First-principles data

r²SCAN+rVV10 gives an orthorhombic GeSe(001)/cubic SrO(100) junction a W_sep of 0.806 J/m2, a closest atomic contact across the interface of 1.88 angstrom and an interface dipole Δ of 2.39 eV.
DFT (r2SCAN) predicts that the (11-22) surface of Y5Si3 (P63/mcm) has a surface energy of 1.25 J/m2.
DFT (r2SCAN) predicts that Zr5Si3 on Ge(111) has an interface energy of 0.391 J/m2.
r²SCAN+rVV10 with HSE06 band edges predicts that Rh(111) on a lithiophosphate-type Li3PO4(110) substrate has an electron injection barrier of 4.64 eV.
r²SCAN+rVV10 gives the Au(100)–ZrSe2 monolayer interface an ideal work of separation (unrelaxed) of 0.722 J/m2, a sheet-to-surface distance of 2.63 angstrom, a contact work function of 5.18 eV and a shift of the vacuum level caused by the 2D overlayer of -0.0588 eV.
r²SCAN+rVV10 with HSE06 band edges gives cubic Mo(100) on a rhombohedral BaSnF6(10-10) substrate (remark: this method failed a lab check: a barrier's change between two metals on one substrate) an electron injection barrier of 1.38 eV and a hole injection barrier of 6.37 eV.
r²SCAN+rVV10 gives a cubic HfC(100)/monoclinic Lu2Si2O7(110) junction a closest atomic contact across the interface of 2.19 angstrom and an interface dipole Δ of 0.532 eV.
r²SCAN+rVV10 gives a hexagonal TaB2(10-12)/cubic Ag2O(110) junction (remark: this method failed a lab check: work of separation) a W_sep of 4.25 J/m2.
DFT (r2SCAN) gives a SbTi/a-Al2O3 stack (remark: a learned potential made the glass) a metal work function after separation from the dielectric of 4.08 eV and a work of separation W_sep without relaxation of 0.682 J/m2.
r²SCAN+rVV10 gives a hexagonal MoP(10-11)/rhombohedral Al2O3(0001) junction (remark: this method failed a lab check: work of separation) a W_sep of 1.42 J/m2.
r²SCAN+rVV10 predicts that a cubic AuZn(110)/tetragonal MgH2(110) junction (remark: this method failed a lab check: work of separation) has a W_sep of 0.935 J/m2.
r²SCAN+rVV10 gives a trigonal Mg3Sb2(0001)/cubic GaAs(111)B junction, fit 2 a W_sep of 1.21 J/m2, a closest atomic contact across the interface of 2.60 angstrom and an interface dipole Δ of -1.23 eV.